First-principles data

Calculations on oxygen occupying an arsenic lattice site near the interface of Al2O3 on As-terminated In0.5Ga0.5As(001) (7.3 Å into the In0.5Ga0.5As from interface 1, the upper As-terminated (001) face of In0.5Ga0.5As against Al2O3, at a site bonded to 2 Ga + 2 In) with HSE06 hybrid DFT (remark: one site in one model; one charge is only metastable; this method missed its lab check) yield a +1/0 CTL relative to the In0.5Ga0.5As VBM of 0.84 eV, a (+1/0) charge transition level below the CBM of In0.5Ga0.5As of -0.32 eV, an ε(+1/0) − E_VBM, a-Al2O3 of 4.90 eV, a (+1/0) charge transition level below the CBM of amorphous Al2O3 of 0.54 eV, a +1/-1 CTL relative to the In0.5Ga0.5As VBM of 0.61 eV and a (+1/-1) charge transition level below the CBM of In0.5Ga0.5As of -0.09 eV.